Calculated properties

Compound; Case; Theory; Average bond length of Zr [Å]
ferroelectric orthorhombic (Pca2_1) ZrO2 with 3.12% uncompensated oxygen vacancies (per O site); (111) thin film biaxially strained by 0%, Zr32O62 simulation cell; r2SCAN+rVV10; 2.143